Relaxed structures from a DFT study of these cases:
- bis(ethylcyclopentadienyl)ruthenium adsorbed on bare Cu(110)
- the reaction Ru(EtCp)2 → C14H17Ru* + H* (by C-H scission; Ru(EtCp)2 = bis(ethylcyclopentadienyl)ruthenium) on bare Cu(110)
- the reaction Ru(EtCp)2 → Ru(EtCp)* + EtCp* (Ru(EtCp)2 = bis(ethylcyclopentadienyl)ruthenium) on bare Cu(110)

They can include metastable forms and reference structures, such as a clean host or a free molecule. Learned potentials proposed many of the starting structures, and made any amorphous part.

A slab (C14Cu72H18Ru), relaxed in r2SCAN+rVV10 with the first 24 atoms held:
105
Lattice="10.07 0 0 0 10.6809 0 0 0 27.5" pbc="T T F"
Cu 1.259 1.78 6
Cu 3.776 1.78 6
Cu 6.294 1.78 6
Cu 8.811 1.78 6
Cu 1.259 5.34 6
Cu 3.776 5.34 6
Cu 6.294 5.34 6
Cu 8.811 5.34 6
Cu 1.259 8.901 6
Cu 3.776 8.901 6
Cu 6.294 8.901 6
Cu 8.811 8.901 6
Cu 0 0 7.259
Cu 2.518 0 7.259
Cu 5.035 0 7.259
Cu 7.552 0 7.259
Cu 0 3.56 7.259
Cu 2.518 3.56 7.259
Cu 5.035 3.56 7.259
Cu 7.552 3.56 7.259
Cu 0 7.121 7.259
Cu 2.518 7.121 7.259
Cu 5.035 7.121 7.259
Cu 7.552 7.121 7.259
Cu 1.259 1.779 8.522
Cu 3.775 1.778 8.52
Cu 6.294 1.779 8.52
Cu 8.813 1.78 8.521
Cu 1.259 5.341 8.524
Cu 3.777 5.344 8.516
Cu 6.295 5.345 8.511
Cu 8.811 5.344 8.519
Cu 1.258 8.903 8.526
Cu 3.777 8.9 8.52
Cu 6.295 8.897 8.513
Cu 8.811 8.898 8.521
Cu 0 0.001 9.766
Cu 2.517 0 9.765
Cu 5.035 0.001 9.761
Cu 7.556 0.002 9.757
Cu 0.002 3.56 9.763
Cu 2.518 3.559 9.761
Cu 5.032 3.557 9.754
Cu 7.556 3.559 9.758
Cu 0.002 7.122 9.761
Cu 2.518 7.124 9.76
Cu 5.036 7.124 9.792
Cu 7.554 7.121 9.802
Cu 1.259 1.778 11.085
Cu 3.771 1.778 11.076
Cu 6.296 1.784 11.073
Cu 8.819 1.787 11.079
Cu 1.261 5.329 11.079
Cu 3.775 5.336 11.066
Cu 6.293 5.33 11.05
Cu 8.816 5.335 11.074
Cu 1.26 8.914 11.084
Cu 3.779 8.907 11.083
Cu 6.298 8.907 11.058
Cu 8.813 8.901 11.085
Cu 2.522 0.004 12.228
Cu 5.04 0.014 12.212
Cu 7.555 0.021 12.2
Cu 10.068 0.003 12.225
Cu 5.036 3.549 12.199
Cu 0.002 3.56 12.223
Cu 2.518 3.554 12.217
Cu 7.552 3.559 12.212
Cu 0.023 7.118 12.199
Cu 2.505 7.121 12.196
Cu 5.026 7.106 12.248
Cu 7.565 7.094 12.268
H 7.05 8.699 14.14
H 3.873 4.601 14.198
C 6.735 7.688 14.362
H 4.482 7.873 14.432
C 5.359 7.237 14.496
C 7.586 6.578 14.727
H 8.666 6.588 14.755
C 5.374 5.872 14.968
C 6.744 5.477 15.084
C 4.17 5.018 15.18
H 7.095 4.501 15.383
H 5.123 10.057 15.397
H 3.332 5.652 15.487
H 5.136 3.178 15.8
H 3.972 0.557 16.023
C 4.375 3.874 16.161
H 3.45 3.308 16.284
C 4.799 10.582 16.299
Ru 6.349 7.161 16.433
H 5.626 0.534 16.628
H 4.69 4.247 17.139
H 3.489 9.048 17.062
C 4.377 9.599 17.385
H 7.358 9.706 17.431
C 5.433 8.611 17.775
C 6.851 8.813 17.764
C 7.485 7.624 18.237
C 5.202 7.284 18.269
H 8.548 7.47 18.339
H 4.077 10.157 18.281
H 4.232 6.827 18.4
C 6.464 6.677 18.553
H 6.619 5.681 18.938

A slab (C14Cu72H18Ru), relaxed in r2SCAN+rVV10 with the first 24 atoms held:
105
Lattice="10.07 0 0 0 10.6809 0 0 0 27.5" pbc="T T F"
Cu 1.259 1.78 6
Cu 3.776 1.78 6
Cu 6.294 1.78 6
Cu 8.811 1.78 6
Cu 1.259 5.34 6
Cu 3.776 5.34 6
Cu 6.294 5.34 6
Cu 8.811 5.34 6
Cu 1.259 8.901 6
Cu 3.776 8.901 6
Cu 6.294 8.901 6
Cu 8.811 8.901 6
Cu 0 0 7.259
Cu 2.518 0 7.259
Cu 5.035 0 7.259
Cu 7.552 0 7.259
Cu 0 3.56 7.259
Cu 2.518 3.56 7.259
Cu 5.035 3.56 7.259
Cu 7.552 3.56 7.259
Cu 0 7.121 7.259
Cu 2.518 7.121 7.259
Cu 5.035 7.121 7.259
Cu 7.552 7.121 7.259
Cu 1.259 1.779 8.515
Cu 3.779 1.779 8.519
Cu 6.294 1.78 8.526
Cu 8.81 1.78 8.521
Cu 1.259 5.345 8.512
Cu 3.778 5.345 8.52
Cu 6.294 5.341 8.524
Cu 8.811 5.343 8.519
Cu 1.259 8.897 8.517
Cu 3.777 8.899 8.524
Cu 6.295 8.901 8.523
Cu 8.811 8.898 8.521
Cu 2.52 -0.001 9.756
Cu 0.001 3.561 9.759
Cu 2.521 3.561 9.758
Cu 5.036 3.561 9.765
Cu 7.553 3.562 9.764
Cu 0.001 7.123 9.78
Cu 2.52 7.124 9.782
Cu 5.039 7.124 9.763
Cu 7.552 7.121 9.772
Cu -0.001 10.679 9.761
Cu 5.038 10.678 9.765
Cu 7.554 10.678 9.766
Cu 1.257 1.779 11.062
Cu 3.79 1.773 11.071
Cu 6.296 1.777 11.084
Cu 8.804 1.78 11.075
Cu 1.267 5.336 11.054
Cu 3.777 5.345 11.078
Cu 6.29 5.338 11.083
Cu 8.812 5.34 11.078
Cu 1.258 8.91 11.072
Cu 3.779 8.91 11.085
Cu 6.299 8.905 11.087
Cu 8.817 8.897 11.085
Cu 0 0.019 12.21
Cu 2.521 0.016 12.204
Cu 5.04 0 12.228
Cu 7.557 0.001 12.223
Cu 2.528 3.526 12.196
Cu 5.039 3.559 12.22
Cu 7.549 3.56 12.217
Cu 10.063 3.553 12.2
Cu 0.021 7.097 12.235
Cu 5.033 7.128 12.208
Cu 7.547 7.115 12.218
Cu 2.519 7.152 12.245
H 2.016 5.076 13.698
H 9.486 8.354 14.017
H 1.824 9.492 14.418
H 9.705 4.099 14.517
H 7.268 7.439 14.517
C 2.141 5.224 14.765
H 8.241 5.975 14.762
H 1.204 2.16 14.869
H 4.072 6.349 14.895
C 10.007 8.413 14.968
C 7.55 6.667 15.25
C 1.197 9.054 15.185
H 9.631 1.764 15.377
C 3.223 5.906 15.397
C 0.046 3.881 15.517
H 6.639 6.117 15.497
C 0.423 2.399 15.597
C 1.223 4.767 15.76
Ru 1.36 6.969 15.871
H 9.317 4.106 16.23
C 9.498 7.958 16.223
C 8.178 7.301 16.483
H 0.798 2.144 16.59
C 1.467 9.022 16.583
C 2.982 5.877 16.803
H 7.491 8.051 16.894
C 1.754 5.174 17.025
H 2.341 9.427 17.069
C 0.383 8.343 17.221
H 8.308 6.547 17.266
H 3.612 6.309 17.566
H 1.301 4.98 17.986
H 0.29 8.149 18.28

A slab (C14Cu72H18Ru), relaxed in r2SCAN+rVV10 with the first 24 atoms held:
105
Lattice="10.07 0 0 0 10.6809 0 0 0 27.5" pbc="T T F"
Cu 1.259 1.78 6
Cu 3.776 1.78 6
Cu 6.294 1.78 6
Cu 8.811 1.78 6
Cu 1.259 5.34 6
Cu 3.776 5.34 6
Cu 6.294 5.34 6
Cu 8.811 5.34 6
Cu 1.259 8.901 6
Cu 3.776 8.901 6
Cu 6.294 8.901 6
Cu 8.811 8.901 6
Cu 0 0 7.259
Cu 2.518 0 7.259
Cu 5.035 0 7.259
Cu 7.552 0 7.259
Cu 0 3.56 7.259
Cu 2.518 3.56 7.259
Cu 5.035 3.56 7.259
Cu 7.552 3.56 7.259
Cu 0 7.121 7.259
Cu 2.518 7.121 7.259
Cu 5.035 7.121 7.259
Cu 7.552 7.121 7.259
Cu 1.258 1.779 8.525
Cu 3.777 1.774 8.519
Cu 6.293 1.771 8.513
Cu 8.811 1.775 8.521
Cu 1.258 5.34 8.522
Cu 3.774 5.341 8.517
Cu 6.294 5.341 8.515
Cu 8.812 5.341 8.522
Cu 1.258 8.9 8.525
Cu 3.776 8.905 8.519
Cu 6.294 8.908 8.514
Cu 8.811 8.904 8.52
Cu 0.001 3.559 9.763
Cu 2.516 3.559 9.761
Cu 5.033 3.559 9.755
Cu 7.553 3.558 9.754
Cu 0 7.121 9.764
Cu 2.516 7.122 9.763
Cu 5.034 7.123 9.753
Cu 7.554 7.124 9.757
Cu 0.001 10.678 9.763
Cu 2.515 10.678 9.761
Cu 5.033 10.678 9.806
Cu 7.553 10.679 9.799
Cu 1.257 1.789 11.082
Cu 3.773 1.781 11.076
Cu 6.293 1.78 11.059
Cu 8.815 1.78 11.078
Cu 1.256 5.343 11.082
Cu 3.766 5.34 11.067
Cu 6.298 5.34 11.059
Cu 8.819 5.34 11.074
Cu 1.257 8.888 11.085
Cu 3.774 8.897 11.083
Cu 6.293 8.9 11.064
Cu 8.811 8.899 11.085
Cu 0.017 0.002 12.205
Cu 0 3.562 12.223
Cu 2.512 3.565 12.215
Cu 5.036 3.576 12.189
Cu 7.561 3.567 12.194
Cu 2.52 7.115 12.224
Cu 5.034 7.099 12.194
Cu 7.551 7.104 12.202
Cu 10.067 7.116 12.225
Cu 2.496 10.68 12.198
Cu 5.016 0.011 12.281
Cu 7.568 0.013 12.268
H 5.28 3.446 14.197
H 5.675 8.879 14.272
C 5.924 9.915 14.448
H 8.175 9.881 14.544
C 7.259 10.458 14.558
H 3.917 0.22 14.708
C 4.993 0.318 14.659
H 3.084 2.467 14.816
C 7.134 1.177 14.876
C 5.744 1.516 14.944
H 7.958 1.865 14.998
C 5.183 2.879 15.156
C 3.726 2.905 15.587
H 3.389 3.93 15.746
H 5.816 3.43 15.857
Ru 6.199 0.021 16.461
H 3.582 2.339 16.51
H 7.613 2.946 17.381
H 4.843 8.506 17.83
H 7.539 8.518 17.859
C 5.472 9.361 18.024
C 6.897 9.367 18.04
C 5.026 0.01 18.292
C 7.328 0.02 18.318
H 3.997 0.336 18.343
H 8.354 0.347 18.387
H 5.269 2.761 18.363
C 7.404 3.063 18.446
C 6.171 0.85 18.481
H 7.3 4.127 18.661
C 6.143 2.303 18.836
H 8.273 2.699 18.996
H 5.984 2.396 19.917

A slab (C14Cu72H18Ru), relaxed in r2SCAN+rVV10 with the first 24 atoms held:
105
Lattice="10.07 0 0 0 10.6809 0 0 0 27.5" pbc="T T F"
Cu 1.259 1.78 6
Cu 3.776 1.78 6
Cu 6.294 1.78 6
Cu 8.811 1.78 6
Cu 1.259 5.34 6
Cu 3.776 5.34 6
Cu 6.294 5.34 6
Cu 8.811 5.34 6
Cu 1.259 8.901 6
Cu 3.776 8.901 6
Cu 6.294 8.901 6
Cu 8.811 8.901 6
Cu 0 0 7.259
Cu 2.518 0 7.259
Cu 5.035 0 7.259
Cu 7.552 0 7.259
Cu 0 3.56 7.259
Cu 2.518 3.56 7.259
Cu 5.035 3.56 7.259
Cu 7.552 3.56 7.259
Cu 0 7.121 7.259
Cu 2.518 7.121 7.259
Cu 5.035 7.121 7.259
Cu 7.552 7.121 7.259
Cu 1.258 1.779 8.521
Cu 3.777 1.781 8.518
Cu 6.295 1.781 8.522
Cu 8.811 1.78 8.524
Cu 1.258 5.341 8.516
Cu 3.777 5.341 8.518
Cu 6.295 5.34 8.523
Cu 8.811 5.34 8.523
Cu 1.259 8.901 8.521
Cu 3.776 8.899 8.517
Cu 6.294 8.9 8.522
Cu 8.81 8.901 8.524
Cu 2.519 0.001 9.765
Cu 5.036 0.001 9.761
Cu 7.551 0.001 9.767
Cu 10.069 -0.001 9.765
Cu -0.001 3.558 9.766
Cu 2.515 3.559 9.759
Cu 5.037 3.56 9.763
Cu 7.553 3.56 9.766
Cu -0.001 7.121 9.762
Cu 2.517 7.12 9.776
Cu 5.037 7.118 9.77
Cu 7.553 7.12 9.767
Cu 1.254 1.774 11.079
Cu 3.778 1.78 11.072
Cu 6.298 1.787 11.082
Cu 8.81 1.779 11.085
Cu 1.259 5.339 11.069
Cu 3.773 5.331 11.072
Cu 6.297 5.334 11.084
Cu 8.812 5.335 11.085
Cu 1.259 8.904 11.081
Cu 3.781 8.906 11.07
Cu 6.293 8.9 11.083
Cu 8.806 8.909 11.081
Cu 2.514 0.001 12.214
Cu 5.043 0.014 12.203
Cu 7.551 0.002 12.225
Cu 2.517 3.541 12.205
Cu 0.001 3.555 12.219
Cu 5.034 3.559 12.221
Cu 7.554 3.56 12.226
Cu 2.53 7.139 12.229
Cu 5.029 7.102 12.213
Cu 7.555 7.12 12.215
Cu 10.062 7.131 12.2
Cu 10.066 10.68 12.223
H 1.772 5.918 13.862
H 4.953 8.526 14.149
H 4.196 0.127 14.572
H 6.203 6.186 14.683
H 0.858 8.373 14.696
H 2.71 9.86 14.746
H 8.993 6.778 14.842
C 1.969 5.851 14.929
H 3.161 3.96 15.073
C 5.065 8.07 15.126
C 3.377 10.56 15.261
H 2.827 0.803 15.449
C 5.738 6.84 15.408
H 8.538 8.394 15.39
C 2.669 4.786 15.569
C 9.17 7.533 15.618
C 0.579 7.924 15.658
C 1.462 6.748 15.921
Ru 3.657 6.666 16.084
C 4.596 8.633 16.356
H 0.743 8.692 16.421
C 3.918 9.953 16.548
H 8.843 7.108 16.57
C 5.701 6.638 16.819
C 2.587 5.008 16.977
H 4.634 10.652 16.998
C 1.844 6.213 17.192
H 3.109 9.837 17.276
H 6.126 5.8 17.351
C 4.996 7.737 17.401
H 3.014 4.38 17.744
H 1.611 6.65 18.152
H 4.801 7.88 18.454

A slab (C14Cu72H18Ru), relaxed in r2SCAN+rVV10 with the first 24 atoms held:
105
Lattice="10.07 0 0 0 10.6809 0 0 0 27.5" pbc="T T F"
Cu 1.259 1.78 6
Cu 3.776 1.78 6
Cu 6.294 1.78 6
Cu 8.811 1.78 6
Cu 1.259 5.34 6
Cu 3.776 5.34 6
Cu 6.294 5.34 6
Cu 8.811 5.34 6
Cu 1.259 8.901 6
Cu 3.776 8.901 6
Cu 6.294 8.901 6
Cu 8.811 8.901 6
Cu 0 0 7.259
Cu 2.518 0 7.259
Cu 5.035 0 7.259
Cu 7.552 0 7.259
Cu 0 3.56 7.259
Cu 2.518 3.56 7.259
Cu 5.035 3.56 7.259
Cu 7.552 3.56 7.259
Cu 0 7.121 7.259
Cu 2.518 7.121 7.259
Cu 5.035 7.121 7.259
Cu 7.552 7.121 7.259
Cu 1.26 1.778 8.52
Cu 3.777 1.775 8.513
Cu 6.293 1.778 8.521
Cu 8.81 1.782 8.524
Cu 1.257 5.338 8.517
Cu 3.777 5.34 8.518
Cu 6.295 5.34 8.522
Cu 8.811 5.339 8.521
Cu 1.259 8.906 8.516
Cu 3.777 8.907 8.512
Cu 6.293 8.905 8.519
Cu 8.811 8.902 8.525
Cu 2.517 0.004 9.797
Cu 5.036 0.002 9.802
Cu 7.553 0.003 9.761
Cu 10.068 0.005 9.76
Cu 2.517 3.559 9.758
Cu 5.037 3.561 9.758
Cu 7.552 3.561 9.765
Cu 10.069 3.559 9.764
Cu -0.001 7.119 9.759
Cu 2.514 7.119 9.755
Cu 5.037 7.12 9.757
Cu 7.554 7.12 9.762
Cu 1.26 1.785 11.086
Cu 3.777 1.784 11.062
Cu 6.295 1.784 11.084
Cu 8.812 1.793 11.085
Cu 1.25 5.337 11.069
Cu 3.777 5.344 11.071
Cu 6.3 5.344 11.078
Cu 8.809 5.335 11.083
Cu 1.254 8.9 11.066
Cu 3.776 8.895 11.054
Cu 6.298 8.898 11.074
Cu 8.811 8.891 11.079
Cu 7.575 -0.001 12.197
Cu 0.003 3.564 12.228
Cu 2.518 3.578 12.207
Cu 5.035 3.579 12.204
Cu 7.549 3.563 12.227
Cu 2.512 7.107 12.195
Cu 5.036 7.117 12.206
Cu 7.551 7.119 12.222
Cu 10.062 7.115 12.209
Cu 10.055 10.679 12.198
Cu 2.505 10.665 12.261
Cu 5.054 10.667 12.269
H 1.898 7.699 14.125
H 3.874 1.759 14.188
C 3.868 0.699 14.397
H 1.669 0.214 14.59
H 6.056 0.199 14.627
C 2.696 10.546 14.573
C 5.029 10.541 14.603
C 3.133 9.217 14.93
C 4.563 9.222 14.935
C 2.236 8.045 15.131
H 5.199 8.372 15.13
H 3.714 6.472 15.308
H 1.315 8.374 15.623
H 1.804 2.496 15.716
C 2.866 6.875 15.867
H 2.142 6.067 15.983
Ru 3.828 10.634 16.432
H 0.522 3.363 16.564
C 1.492 2.881 16.689
H 3.216 7.178 16.856
H 2.208 3.649 16.988
H 0.653 1.033 17.425
H 4.276 2.591 17.588
C 1.412 1.762 17.723
C 4.025 1.58 17.87
C 2.702 1.037 17.951
C 4.961 0.552 18.198
H 6.035 0.654 18.215
C 2.836 10.343 18.339
H 2.018 9.653 18.485
C 4.225 10.045 18.491
H 1.075 2.178 18.68
H 4.646 9.091 18.771

A slab (C14Cu72H18Ru), relaxed in r2SCAN+rVV10 with the first 24 atoms held:
105
Lattice="10.07 0 0 0 10.6809 0 0 0 27.5" pbc="T T F"
Cu 1.259 1.78 6
Cu 3.776 1.78 6
Cu 6.294 1.78 6
Cu 8.811 1.78 6
Cu 1.259 5.34 6
Cu 3.776 5.34 6
Cu 6.294 5.34 6
Cu 8.811 5.34 6
Cu 1.259 8.901 6
Cu 3.776 8.901 6
Cu 6.294 8.901 6
Cu 8.811 8.901 6
Cu 0 0 7.259
Cu 2.518 0 7.259
Cu 5.035 0 7.259
Cu 7.552 0 7.259
Cu 0 3.56 7.259
Cu 2.518 3.56 7.259
Cu 5.035 3.56 7.259
Cu 7.552 3.56 7.259
Cu 0 7.121 7.259
Cu 2.518 7.121 7.259
Cu 5.035 7.121 7.259
Cu 7.552 7.121 7.259
Cu 1.258 1.775 8.525
Cu 3.774 1.777 8.523
Cu 6.294 1.773 8.518
Cu 8.81 1.771 8.517
Cu 1.259 5.341 8.522
Cu 3.775 5.34 8.523
Cu 6.292 5.34 8.515
Cu 8.811 5.341 8.514
Cu 1.258 8.905 8.526
Cu 3.775 8.904 8.524
Cu 6.293 8.909 8.516
Cu 8.81 8.909 8.516
Cu 0.001 0 9.777
Cu 5.031 0.001 9.768
Cu 7.551 0 9.808
Cu 0 3.554 9.758
Cu 2.515 3.554 9.764
Cu 5.032 3.552 9.761
Cu 7.551 3.554 9.754
Cu 0 7.128 9.757
Cu 2.516 7.127 9.765
Cu 5.032 7.127 9.761
Cu 7.55 7.128 9.755
Cu 2.516 10.68 9.771
Cu 8.82 5.341 11.048
Cu 1.255 1.778 11.095
Cu 3.769 1.782 11.084
Cu 6.295 1.779 11.08
Cu 8.811 1.78 11.072
Cu 1.264 5.344 11.07
Cu 3.765 5.34 11.072
Cu 6.279 5.338 11.054
Cu 1.256 8.9 11.096
Cu 3.772 8.899 11.09
Cu 6.292 8.904 11.071
Cu 8.808 8.902 11.071
Cu 5.025 0.002 12.213
Cu 0.003 3.582 12.202
Cu 2.51 3.566 12.219
Cu 5.027 3.572 12.208
Cu 7.554 3.6 12.189
Cu 0 7.107 12.206
Cu 2.511 7.117 12.224
Cu 5.027 7.106 12.206
Cu 7.551 7.07 12.19
Cu 2.514 10.68 12.231
Cu 10.068 10.672 12.237
Cu 7.557 0.021 12.313
H 7.221 8.767 13.597
H 7.189 2.225 13.92
H 9.856 1.828 14.195
H 5.002 3.049 14.57
H 9.73 8.569 14.603
C 7.507 8.857 14.64
H 4.856 9.637 14.614
H 4.823 1.302 14.71
H 4.873 7.138 14.736
C 7.717 2.041 14.851
C 9.124 1.818 14.993
C 8.826 8.733 15.174
C 4.747 2.239 15.268
H 3.381 7.809 15.399
H 3.704 2.381 15.556
C 4.461 7.745 15.552
C 5.097 9.134 15.561
Ru 8.042 0.034 15.706
C 6.581 9.068 15.709
C 7.106 1.979 16.14
C 9.391 1.611 16.375
H 4.666 9.745 16.36
C 5.672 2.25 16.476
H 4.653 7.21 16.486
C 8.723 8.853 16.591
H 0.289 1.412 16.811
C 7.344 9.057 16.919
H 5.614 3.229 16.967
C 8.151 1.702 17.079
H 5.334 1.52 17.219
H 9.541 8.806 17.293
H 6.943 9.192 17.913
H 8.018 1.586 18.145

A slab (C14Cu72H18Ru), relaxed in r2SCAN+rVV10 with the first 24 atoms held:
105
Lattice="10.07 0 0 0 10.6809 0 0 0 27.5" pbc="T T F"
Cu 1.259 1.78 6
Cu 3.776 1.78 6
Cu 6.294 1.78 6
Cu 8.811 1.78 6
Cu 1.259 5.34 6
Cu 3.776 5.34 6
Cu 6.294 5.34 6
Cu 8.811 5.34 6
Cu 1.259 8.901 6
Cu 3.776 8.901 6
Cu 6.294 8.901 6
Cu 8.811 8.901 6
Cu 0 0 7.259
Cu 2.518 0 7.259
Cu 5.035 0 7.259
Cu 7.552 0 7.259
Cu 0 3.56 7.259
Cu 2.518 3.56 7.259
Cu 5.035 3.56 7.259
Cu 7.552 3.56 7.259
Cu 0 7.121 7.259
Cu 2.518 7.121 7.259
Cu 5.035 7.121 7.259
Cu 7.552 7.121 7.259
Cu 1.262 1.78 8.514
Cu 3.777 1.775 8.516
Cu 6.291 1.777 8.514
Cu 8.81 1.779 8.514
Cu 8.81 5.349 8.52
Cu 1.254 5.352 8.514
Cu 3.779 5.352 8.51
Cu 6.298 5.36 8.516
Cu 1.257 8.894 8.509
Cu 3.778 8.883 8.519
Cu 6.295 8.888 8.512
Cu 8.81 8.9 8.552
Cu 0.002 3.57 9.749
Cu 2.517 3.562 9.745
Cu 5.04 3.56 9.744
Cu 7.548 3.57 9.75
Cu 2.514 7.114 9.789
Cu 5.037 7.117 9.834
Cu 7.557 7.131 9.81
Cu 10.066 7.129 9.773
Cu 0.003 10.677 9.757
Cu 2.513 10.669 9.754
Cu 5.039 10.671 9.755
Cu 7.553 10.674 9.758
Cu 3.778 1.783 11.042
Cu 8.817 1.807 11.04
Cu 3.787 5.319 11.033
Cu 1.247 1.779 11.061
Cu 6.311 1.772 11.057
Cu 1.275 5.323 11.063
Cu 6.271 5.33 11.072
Cu 8.802 5.329 11.073
Cu 1.279 8.879 11.07
Cu 3.782 8.899 11.061
Cu 6.277 8.89 11.074
Cu 8.813 8.887 11.157
Cu 0.014 0.033 12.226
Cu 2.523 0.028 12.175
Cu 5.044 0.027 12.186
Cu 7.551 0.04 12.23
Cu 2.518 3.531 12.192
Cu 5.045 3.515 12.186
Cu 7.551 3.547 12.208
Cu 0.001 3.558 12.212
Cu 0.036 7.059 12.19
Cu 2.561 7.084 12.301
Cu 7.48 7.057 12.253
Cu 5.017 7.147 12.435
H 8.822 9.785 12.803
H 8.162 7.909 13.852
H 4.076 4.661 14.04
C 3.697 6.882 13.952
H 3.538 9.671 14.024
H 1.141 8.976 14.458
C 3.929 5.591 14.579
H 6.647 10.165 14.554
C 7.649 7.549 14.75
H 8.06 5.349 14.78
C 3.222 9.27 15.003
C 3.562 7.819 15.061
H 1.489 10.577 15.125
C 1.727 9.513 15.211
C 7.677 6.225 15.284
Ru 5.552 6.918 15.276
H 9.046 10.344 15.264
C 6.946 9.923 15.586
C 7.08 8.442 15.715
H 8.113 1.058 15.802
H 3.794 9.819 15.757
C 8.24 10.662 15.927
C 3.889 5.715 15.991
H 1.406 9.168 16.197
H 6.133 10.27 16.231
C 3.655 7.09 16.287
C 7.149 6.289 16.604
H 4.018 4.919 16.708
C 6.795 7.651 16.873
H 8.547 10.464 16.957
H 7.037 5.457 17.283
H 3.575 7.521 17.276
H 6.371 8.026 17.793

A slab (C14Cu72H18Ru), relaxed in r2SCAN+rVV10 with the first 24 atoms held:
105
Lattice="10.07 0 0 0 10.6809 0 0 0 27.5" pbc="T T F"
Cu 1.259 1.78 6
Cu 3.776 1.78 6
Cu 6.294 1.78 6
Cu 8.811 1.78 6
Cu 1.259 5.34 6
Cu 3.776 5.34 6
Cu 6.294 5.34 6
Cu 8.811 5.34 6
Cu 1.259 8.901 6
Cu 3.776 8.901 6
Cu 6.294 8.901 6
Cu 8.811 8.901 6
Cu 0 0 7.259
Cu 2.518 0 7.259
Cu 5.035 0 7.259
Cu 7.552 0 7.259
Cu 0 3.56 7.259
Cu 2.518 3.56 7.259
Cu 5.035 3.56 7.259
Cu 7.552 3.56 7.259
Cu 0 7.121 7.259
Cu 2.518 7.121 7.259
Cu 5.035 7.121 7.259
Cu 7.552 7.121 7.259
Cu 1.256 1.782 8.506
Cu 3.778 1.787 8.506
Cu 6.296 1.786 8.484
Cu 8.804 1.768 8.498
Cu 1.254 5.349 8.514
Cu 3.781 5.34 8.514
Cu 6.297 5.34 8.519
Cu 8.806 5.356 8.512
Cu 1.263 8.895 8.536
Cu 3.778 8.893 8.5
Cu 6.294 8.897 8.529
Cu 8.809 8.899 8.523
Cu 2.516 3.573 9.742
Cu 10.048 3.568 9.728
Cu 2.511 0.008 9.756
Cu 5.032 -0.001 9.753
Cu 5.04 3.573 9.791
Cu 7.556 3.57 9.8
Cu -0.001 7.14 9.771
Cu 2.519 7.099 9.769
Cu 5.044 7.106 9.778
Cu 7.549 7.128 9.777
Cu 0.005 10.662 9.761
Cu 7.552 10.665 9.795
Cu 6.277 1.77 10.95
Cu 1.249 1.808 11.015
Cu 3.77 1.806 11.024
Cu 8.815 1.787 11.008
Cu 1.241 5.312 11.035
Cu 3.761 8.905 10.978
Cu 3.805 5.299 11.086
Cu 6.296 5.327 11.09
Cu 8.8 5.33 11.07
Cu 1.283 8.891 11.148
Cu 6.286 8.927 11.109
Cu 8.801 8.929 11.116
Cu 4.981 0.005 12.239
Cu 10.066 0.044 12.185
Cu 2.48 0.113 12.225
Cu 0.029 3.555 12.177
Cu 2.519 3.552 12.199
Cu 2.478 6.989 12.228
Cu 7.542 7.126 12.206
Cu 10.045 7.086 12.206
Cu 7.516 0.105 12.285
Cu 5.082 3.492 12.305
Cu 7.594 3.515 12.3
Cu 5.006 7.155 12.252
Ru 3.489 8.883 13.449
H 6.628 6.028 14.217
C 7.03 1.041 14.262
H 4.793 1.178 14.3
C 5.757 1.672 14.279
C 5.949 3.074 14.324
C 8.012 2.068 14.366
C 7.375 3.331 14.423
H 8.887 4.872 14.398
H 0.153 8.267 14.434
H 9.075 1.907 14.495
H 0.317 10.006 14.52
H 7.211 10.666 14.469
H 5.18 3.792 14.599
C 8.027 4.567 15.007
C 0.573 9.075 15.049
H 2.344 6.712 15.093
C 2.056 8.934 15.107
C 7.088 5.747 15.177
C 2.784 7.697 15.158
H 2.764 0.365 15.328
C 4.168 7.995 15.333
C 3.007 9.994 15.279
H 4.971 7.281 15.411
C 4.309 9.417 15.403
H 7.621 6.62 15.559
H 5.231 9.952 15.562
H 6.281 5.509 15.875
H 8.435 4.296 15.989
C 10.002 9.067 16.436
H 8.918 9.172 16.357
H 0.146 8.133 16.96
H 0.308 9.888 17.049
